Simulation summary

[transition-state theory on optB88-vdW//r²SCAN+rVV10] a-Al2O3 (7.2 OH/nm²), tricarbonyl(trimethylenemethane)ruthenium adsorbed on a full inhibitor layer of acetylacetone (enol) (bound by Hacac + OH* → C5H7O2* + H2O; 3.6 per nm²), 1.11 nm² cell, gas at 10 Pa (remark: not checked against measurements; one patch of a glass that a learned potential made; the slab has a lower form; with estimated vibrations): log10 of the equilibrium fractional coverage of the molecular (non-dissociated) precursor state at 250 °C, ignoring its reactions = -7.5
[transition-state theory on r²SCAN+rVV10] a-Ta2O5 (4.7 OH/nm²), MoCl5 adsorbed on a full inhibitor layer of ethanol (bound by EtOH + OH* → C2H5O* + H2O; 4.7 per nm²), 1.27 nm² cell, gas at 10 Pa (remark: not checked against measurements; it binds more strongly between the inhibitors; one patch of a glass that a learned potential made; rates may be too high at low temperature; the slab has a lower form; with estimated vibrations): log10 of the equilibrium fractional coverage of the molecular (non-dissociated) precursor state at 400 °C, ignoring its reactions = -9.4
[transition-state theory on ωB97M-V//r²SCAN+rVV10] a-HfO2 (6.7 OH/nm²), butylphosphonic acid adsorbed, 1.19 nm² cell, gas at 10 Pa (remark: not checked against measurements; one patch of a glass that a learned potential made): log10 of the equilibrium fractional coverage of the molecular (non-dissociated) precursor state at 250 °C, ignoring its reactions = 0.0
[transition-state theory on optB88-vdW//r²SCAN+rVV10] a-SiO2 (4.1 OH/nm²), ZrCl4 adsorbed on a full inhibitor layer of (dimethylamino)trimethylsilane (bound by SiMe3(NMe2) + H* → SiC3H9* + C2H7N; 2.8 per nm²), 1.45 nm² cell, gas at 10 Pa (remark: not checked against measurements; one patch of a glass that a learned potential made; the slab has a lower form; with estimated vibrations): log10 of the equilibrium fractional coverage of the molecular (non-dissociated) precursor state at 250 °C, ignoring its reactions = -6.6
[transition-state theory on optB88-vdW//r²SCAN+rVV10] bare Cu(111) surface, bis(cyclopentadienyl)cobalt adsorbed on a full inhibitor layer of acetic acid (bound by AcOH → C2H3O2* + ½ H2; 6.7 per nm²), less one molecule per cell,, 1.48 nm² cell, gas at 10 Pa (remark: not checked against measurements; with estimated vibrations): log10 of the equilibrium fractional coverage of the molecular (non-dissociated) precursor state at 250 °C, ignoring its reactions = -4.1
[transition-state theory on HSE06-D3(BJ)//r²SCAN+rVV10] amorphous Si3N4 film surface with NH2 and NH site densities of 4.3 and 4.3 nm⁻², respectively, Mo(CO)6 adsorbed on a full inhibitor layer of acetylacetone (enol) (bound by Hacac + NH2* → C5H7O2* + NH3; 3.4 per nm²), less one molecule per cell,, 1.16 nm² cell, gas at 10 Pa (remark: not checked against measurements; one patch of a glass that a learned potential made; the slab has a lower form; with estimated vibrations): log10 of the equilibrium fractional coverage of the molecular (non-dissociated) precursor state at 250 °C, ignoring its reactions = -7.4
[transition-state theory on rev-vdW-DF2//r²SCAN+rVV10] bare W(110), pentakis(dimethylamido)tantalum adsorbed on a full inhibitor layer of acetylacetone (enol) (bound by Hacac → C5H7O2* + ½ H2; 2.7 per nm²), less one molecule per cell,, 1.48 nm² cell, gas at 10 Pa (remark: not checked against measurements; with estimated vibrations): log10 of the equilibrium fractional coverage of the molecular (non-dissociated) precursor state at 250 °C, ignoring its reactions = -8.0
[transition-state theory on optB88-vdW//r²SCAN+rVV10] bare Ru(0001) surface, H2O adsorbed on a full inhibitor layer of hexanethiol (bound by HexSH → C6H13S* + ½ H2; 5.7 per nm²), 1.57 nm² cell, gas at 10 Pa (remark: r2SCAN+rVV10 missed its lab check on layers' densities and losses): log10 of the equilibrium fractional coverage of the molecular (non-dissociated) precursor state at 250 °C, ignoring its reactions = -9.0